First-principles data

compound & symmetry & functional & remark & total energy with respect to the Imm2 configuration with 100% unlike-atom pairs [meV per atom] \\
\hline
Al3Co3Nb2TaLi3 & Cc, #9 & HSE & doubtful: it includes the strain energy of another functional's geometry & 165.7 \\
BaSrAu2Sn & Cm & N12 & doubtful: it includes the strain energy of another functional's geometry & -2.483 \\